DFT results

Sr2SiO4 [I4/mmm] was studied in HSE06 hybrid DFT, where its theoretical band-gap energy equals 5.8 eV.